crystal & space group & case & method & result \\
\hline
orthorhombic NaHg & Pmma, #51 & wavelength: 800, thickness: 10 & DFT-PBEsol & lowest plasma energy ħω_p over all polarisations 5.66 eV; median-to-maximum ratio of the plasma frequencies along the three principal axes 0.98; energy width ΔE of the transparent range above the lowest plasmon resonance 0.05 eV; R(800 nm) 80 %; localised surface plasmon Q factor (−ε$_1$/ε$_2$) for 800 nm light 1.30; CIE 1976 lightness (L*) 71 \\
ReO3 & P6322 & - & DFT (r2SCAN) & net spin moment 0.0 μ_B/atom \\